First-principles data

Q: What does DFT-LDA give for Pb$_{2}$MgS$_{2}$Se in I4/mmm, No. 139?
A: The onset energy of strong light absorption (abs. coeff. 10/μm) is 1.940 eV, the 589 nm reflectivity is 44.63 %, the real part of the complex refractive index at 589 nm is 4.867, the imaginary refractive index (589 nm) is 0.857, the real part of the complex refractive index at 193 nm is 1.300 and the imaginary refractive index (193 nm) is 1.583.